Computed values

With r2SCAN meta-GGA, we obtain for Au3Sb (gold antimonide) (space group Pm-3m) an unscreened free-electron (Drude) plasma energy of 7.12 eV, a lowest bulk plasmon energy of 12.89 eV, a −Re(ε)/Im(ε) at a wavelength of 633 nm of 0.50, an absorptance averaged over the solar spectrum in the opaque limit of 30 %, a fraction of daylight transmitted by a 10-nm-thick film of 18 % and a mean imaginary dielectric constant ε₂ due to interband transitions at wavelengths of 800 to 2500 nm of 26.

With r2SCAN meta-GGA, we obtain for Ca4Au5Si2 (calcium gold silicide) (space group P2/m) an unscreened free-electron (Drude) plasma energy of 3.77 eV, a smallest eigenvalue of the unscreened plasma frequency tensor of 3.20 eV, a lowest bulk plasmon energy of 11.37 eV, a −Re(ε)/Im(ε) at a wavelength of 633 nm of 0.91, an absorptance averaged over the solar spectrum in the opaque limit of 40 % and a fraction of daylight transmitted by a 10-nm-thick film of 43 %.

With r2SCAN meta-GGA, we obtain for AuSc4Se2S (space group P2/m) an unscreened free-electron (Drude) plasma energy of 3.02 eV, a smallest eigenvalue of the unscreened plasma frequency tensor of 2.53 eV, a lowest bulk plasmon energy of 16.72 eV, a −Re(ε)/Im(ε) at a wavelength of 633 nm of 0.02, an absorptance averaged over the solar spectrum in the opaque limit of 51 % and a fraction of daylight transmitted by a 10-nm-thick film of 41 %.

With r2SCAN meta-GGA, we obtain for ordered RhSn0.75Si0.25 (space group Pm) an unscreened free-electron (Drude) plasma energy of 4.81 eV, a smallest eigenvalue of the unscreened plasma frequency tensor of 2.72 eV, a lowest bulk plasmon energy of 17.00 eV, an absorptance averaged over the solar spectrum in the opaque limit of 45 %, a fraction of daylight transmitted by a 10-nm-thick film of 29 % and a width of the photon-energy range with hyperbolic dispersion of 0.00 eV.

With r2SCAN meta-GGA, we obtain for the Ag-Zn-In compound Ag2ZnIn (space group P4mm) an unscreened free-electron (Drude) plasma energy of 8.18 eV, a smallest eigenvalue of the unscreened plasma frequency tensor of 7.66 eV, a lowest bulk plasmon energy of 10.11 eV, a −Re(ε)/Im(ε) at a wavelength of 633 nm of 1.0, an absorptance averaged over the solar spectrum in the opaque limit of 20 % and a fraction of daylight transmitted by a 10-nm-thick film of 21 %.

Calculations on CaNiIrP2 (space group I-4m2) with r2SCAN meta-GGA yield an unscreened free-electron (Drude) plasma energy of 3.45 eV, a smallest eigenvalue of the unscreened plasma frequency tensor of 3.03 eV, a lowest bulk plasmon energy of 17.46 eV, an absorptance averaged over the solar spectrum in the opaque limit of 48 %, a fraction of daylight transmitted by a 10-nm-thick film of 33 % and a width of the photon-energy range with hyperbolic dispersion of 0.00 eV.

Calculations on Ti5Si (titanium silicide) (space group P-62m) with r2SCAN meta-GGA yield an unscreened free-electron (Drude) plasma energy of 2.70 eV, a smallest eigenvalue of the unscreened plasma frequency tensor of 2.45 eV, a lowest bulk plasmon energy of 17.47 eV, an absorptance averaged over the solar spectrum in the opaque limit of 40 %, a fraction of daylight transmitted by a 10-nm-thick film of 18 % and a width of the photon-energy range with hyperbolic dispersion of 0.00 eV.

Calculations on Hf2Ru5GaB2 (hafnium ruthenium gallium boride) (space group P4/mbm) with r2SCAN meta-GGA yield an unscreened free-electron (Drude) plasma energy of 3.62 eV, a smallest eigenvalue of the unscreened plasma frequency tensor of 2.75 eV, a lowest bulk plasmon energy of 14.74 eV, an absorptance averaged over the solar spectrum in the opaque limit of 49 %, a fraction of daylight transmitted by a 10-nm-thick film of 27 % and a width of the photon-energy range with hyperbolic dispersion of 0.00 eV.